Calculated properties

SrZrO3 (110) [Pm-3m] covered by W (110) [Pm-3n] | r2SCAN+rVV10 | shortest interatomic distance across the interface: 1.89 Å | interfacial dipole shift: 1.40 eV
AgAlTe2 (110) [I-42d] covered by W (110) [Pm-3n] | r2SCAN+rVV10 | shortest interatomic distance across the interface: 2.60 Å | interfacial dipole shift: 0.03 eV